Q: What does r²SCAN+U shifted to the HSE06 gap give for Cl7In3U (Cm)?
A: The theoretical onset above band gap is 0.40 eV, the onset of direct absorption at 10 per μm is 3.67 eV, the direct absorption at 589 nm is 0.00 per μm and the efficiency of an ideal solar cell 0.5 μm thick by direct absorption is 10.9 %.

Task: estimate the r²SCAN+rVV10 shifted to the HSE06 gap result for C6H6N2O2 (P2_1/c).
Answer: theoretical onset above band gap 0.13 eV, onset of direct absorption at 10 per μm 2.83 eV, direct absorption at 589 nm 0.00 per μm and efficiency of an ideal solar cell 0.5 μm thick by direct absorption 8.5 %

Task: estimate the r²SCAN shifted to the HSE06 gap result for Li4Np3S8 (R-3m).
Answer: theoretical onset above band gap 0.15 eV, onset of direct absorption at 10 per μm 3.08 eV, direct absorption at 589 nm 0.00 per μm and efficiency of an ideal solar cell 0.5 μm thick by direct absorption 11.4 %

Q: What does r²SCAN+rVV10 shifted to the HSE06 gap give for Cs2Se3 (Cmc2_1)?
A: The theoretical onset above band gap is 0.12 eV, the onset of direct absorption at 10 per μm is 2.48 eV, the direct absorption at 589 nm is 5.8 per μm and the efficiency of an ideal solar cell 0.5 μm thick by direct absorption is 25.0 %.